Computed values

According to PBEsol ΔSCF on r2SCAN+rVV10 geometries, a Cl atom (bonded to Ga) of gaseous chlorodimethylgallium (GaMe2Cl) (isolated molecule) (remark: its lab check passed, but lacked some of these elements) has a core-level Cl 2p3/2 binding energy (from the vacuum level, calibrated to one measured line) of 204.89 eV and a core-level Cl 2p3/2 binding-energy shift (relative to Cl bonded to H in gaseous HCl) of -2.50 eV.
According to PBEsol ΔSCF on r2SCAN+rVV10 geometries, a Cl atom (bonded to Ta, and to Cu of the surface; one of 4 alike) of intact adsorbed TaCl5 on pristine Cu(111) (surface concentration Γ = 1.14 nm⁻²) (remark: its lab check passed, but had no case like this) has a core-level Cl 2p3/2 binding energy (from the Fermi level, calibrated to one measured line) of 198.76 eV.